Calculated properties

Q: What does rev-vdW-DF2 give for CH₂C(O)CHC(CH)O on Ru(0001) with 3.9 preadsorbed CO per nm² (cell cross-section 1.02 nm^2)?
A: The shortest bond from adsorbate C to surface Ru is 2.01 Å, the shortest bond from adsorbate O to surface Ru is 2.08 Å, the longest C-C bond length within the adsorbate is 1.48 Å and the longest C-O bond length within the adsorbate is 1.33 Å.